First-principles data

At the r²SCAN level, SmFe10Si2 (space group Immm, #71) shows a B_0 of 133 GPa.